DFT results

According to DFT (r2SCAN), GaAl3N4 in R3m (at 4 GPa) has a ΔV/V of -1.834 %.
According to DFT (r2SCAN), the gallium aluminum antimonide GaAl2Sb3 in C222 has a formation energy from the elements of -0.3 eV per atom.
At the DFT (PBEsol) level, the rubidium sodium technetium oxide Rb2NaTcO4 in I-4 shows a bulk elastic modulus of 36 GPa.
At the WC level, the tin nickel antimonide SnNiSb in F-43m shows a density of states within about 0.2 eV of the Fermi energy of 0.638 states/eV per atom and a Fermi-surface average of vF of 6.534 10⁵ m/s.
At the DFT (r2SCAN) level, the tin selenide Sn5Se7 in C2/m shows a θD from elastic constants of 177.7 K.
At the hybrid DFT (HSE06) level, the cobalt silicide Co3Si in Fm-3m shows a density of states within about 0.2 eV of the Fermi energy of 0.374 states/eV per atom, a degree of spin polarisation around EF of -34.02 % and a max. atomic spin moment ms of 1.991 μB.
According to DFT (PBEsol), Ga4Se3S5 in P1 (-2.4% biaxial strain in the (001) plane) has an average volume per atom of 22 A^3/atom.
At the DFT (LDA) level, ZrGeO4 in Cmmm (+1.6% biaxial strain in the (010) plane) shows a strain energy per atom of 11.37 meV atom⁻¹ and a mean in-plane normal stress in the tension-positive convention of 10.01 GPa.